With TASK, we obtain for TiFe2Al (Fm-3m, no. 225) (remark: doubtful) a DOS within ~0.4 eV of E_F of 0.816 states/eV per atom, a spin polarization near E_F of -48.67 % and a maximum local spin moment of 2.338 μB.

Calculations on NiSnBi2 (P3m1) with TASK yield a DOS within ~0.4 eV of E_F of 0.563 states/eV per atom.

Calculations on ZrTaNbMoS8 (Pm, no. 6) (2:2 superlattice) with DFT-LDA yield a DOS within ~0.4 eV of E_F of 0.557 states/eV per atom and a maximum local spin moment of 0.001 μB.

With vdW-DF-cx, we obtain for SrCaNb2O6 (P4/mmm, no. 123) (1:1 superlattice) a DOS within ~0.4 eV of E_F of 0.249 states/eV per atom.

Calculations on Cu2GeS3 (Imm2) with r²SCAN yield a DOS within ~0.4 eV of E_F of 0.108 states/eV per atom.

With HSE, we obtain for Ba2Sr2Pt2AuZn (P3m1, no. 156) (4:4 superlattice) (remark: doubtful: differences from other cells or methods may come from unequal k-meshes, smearings or other settings) a DOS within ~0.4 eV of E_F of 0.571 states/eV per atom.

With LDA+SOC, we obtain for Cr4CoRh (Pmma, no. 51) (2:2 superlattice) a DOS within ~0.4 eV of E_F of 1.049 states/eV per atom and a maximum local spin moment of 0.000 μB.

With SCAN, we obtain for Ru3Ir (P63/mmc, no. 194) a DOS within ~0.4 eV of E_F of 0.793 states/eV per atom.

Calculations on ZnWN2 (P63mc, no. 186) with DFT-LDA yield a DOS within ~0.4 eV of E_F of 0.053 states/eV per atom.

Calculations on La2Co2Si3Ge3 (Pmm2, no. 25) (1:1 superlattice) with TASK yield a DOS within ~0.4 eV of E_F of 0.325 states/eV per atom.

With r2SCAN+SOC, we obtain for Mg2TaPd3 (P4/mmm) a DOS within ~0.4 eV of E_F of 0.439 states/eV per atom.

With r²SCAN, we obtain for In2Cu5Ir5 (P2/m, no. 10) (1:1 superlattice) a DOS within ~0.4 eV of E_F of 1.050 states/eV per atom.

Calculations on AgIn (Pnma) with r²SCAN yield a DOS within ~0.4 eV of E_F of 0.304 states/eV per atom.

With r²SCAN, we obtain for Au2InSn (P-6m2, no. 187) (1:1 superlattice) a DOS within ~0.4 eV of E_F of 0.312 states/eV per atom, a Voigt–Reuss–Hill shear modulus of 22.69 GPa, a modulus of elasticity (Hill average) of 62.68 GPa, a Hill-averaged Poisson ratio of 0.381, a polycrystalline longitudinal sound velocity of 3.190 km/s and an aggregate shear-wave velocity V_S of 1.399 km/s.

With vdW-DF-cx, we obtain for CrCu3 (Pm-3m, no. 221) (remark: not the ground state) a DOS within ~0.4 eV of E_F of 0.574 states/eV per atom, a spin polarization near E_F of 3.16 % and a maximum local spin moment of 3.371 μB.

Calculations on Ni4In3Sn3 (P2/c, no. 13) (2:2 superlattice) with GGA-PBEsol yield a DOS within ~0.4 eV of E_F of 0.411 states/eV per atom, a Voigt–Reuss–Hill shear modulus of 37.55 GPa, a modulus of elasticity (Hill average) of 100.7 GPa, a Hill-averaged Poisson ratio of 0.341, a polycrystalline longitudinal sound velocity of 4.210 km/s and an aggregate shear-wave velocity V_S of 2.069 km/s.